{"compound": "Co3N", "space_group": "P6322", "system": "-1% biaxial strain in the (11-20) plane", "method": "HSE", "net magnetic moment [μB per atom]": 1.0}